Calculated properties

## Ag (Fm-3m), (001) surface, 16.0 Å film
PET-OMAD-S (machine-learned potential) results
specific surface energy: 1.2 J/m^2
observed: Ag (Fm-3m): mean surface energy 1.14 J/m²

## α-sodium metaaluminate, neutral sodium on the aluminum site, biaxial ε<sub>∥</sub> = +1.2%, (0001) plane in the ordered lattice's basis, cell size 28 atoms
PBE+D3(BJ) results
total magnetic moment per cell: 2 μB
largest local spin magnetic moment μ<sub>spin</sub>: 0.263 μB

## NbSnS2 (P63/mmc)
r2SCAN meta-GGA results
electronic density of states near the Fermi level (within about 0.4 eV): 0.319 states/eV per atom

## WC-type vanadium mononitride (P-6m2, #187)
RPBE results
Fermi velocity averaged over the Fermi surface: 2.420 10⁵ m/s